First-principles data

compound	space group	case	method	remark	electron affinity [eV]
tetragonal silver cadmium gallium selenide AgCd₂GaSe₄	#121	(100) facet, slab thickness = 9.0 Å	r2SCAN meta-GGA	-	4.66
orthorhombic Cs-Rb-Au compound CsRbAu₂	#38	(010) facet, slab thickness = 12.3 Å	N12	-	2.08
monoclinic Sb₄Se₃Te₃	#8	2D form, 1 layer thick	rev-vdW-DF2	doubtful	4.76
Hf3ZrSe6Te2	Cm	sheet, 1 layer	HSE06+D3	-	4.81
LaYCu2O4	P-3m1	(11-20) surface, 7.3 Å film	GGA-PBEsol	-	1.73
scheelite-type europium(II) molybdate	-	(001) facet, slab thickness = 8.6 Å	r2SCAN meta-GGA	-	3.69
orthorhombic In₂AgSbTe₂	#36	(110) facet, slab thickness = 13.7 Å	GGA-PBEsol	-	4.05
orthorhombic NiCuSbS₃	#19	(010) facet, slab thickness = 3.7 Å	vdW-DF2	-	5.31
trigonal VPbAsO₆	#149	(112̄0) facet, slab thickness = 7.5 Å	DFT-LDA	-	5.26
monoclinic Y₄N₂STe₂	#12	(010) facet, slab thickness = 7.9 Å	r2SCAN+D3(BJ)	-	2.78
orthorhombic Hg₂Cd₃SeTe₄	#44	(100) facet, slab thickness = 6.8 Å	GGA-PBEsol	-	4.07
Sn3TeSeS4	-	sheet	DFT-LDA	doubtful	5.24